Calculated properties

Task: estimate the rev-vdW-DF2 result for the step from cyclo[CCH(O)CH2CH2CCHCH2CH]* and O* (initial state) to cyclo[CCH(O)CH2CH2CCHCHCH]* and OH* (final state) on the Rh(111) facet.
Answer: TS C···H distance (bond cleavage) 1.40 Å, H–O distance in the transition state, forming bond 1.23 Å, absolute value of the transition-state imaginary frequency, frozen slab 1622 1/cm, Bader charge on the adsorbate in the transition state (net) -1.26 e and ΔE_ZPE‡ for the forward reaction -0.17 eV

Q: What does rev-vdW-DF2 give for the surface reaction cyclo[C(CHC)CH(O)CHCHCHCH](ads) → cyclo[C(CHC)CH(O)CHCCHCH](ads) + H(ads) on Ru(10-11)?
A: The TS C···H distance (bond cleavage) is 1.61 Å, the absolute value of the transition-state imaginary frequency, frozen slab is 883 1/cm, the Bader charge on the adsorbate in the transition state (net) is -1.56 e and the ΔE_ZPE‡ for the forward reaction is -0.17 eV.